DFT results

## KIn2Br3 (Immm)
PBEsol results
static ε_r: 21.7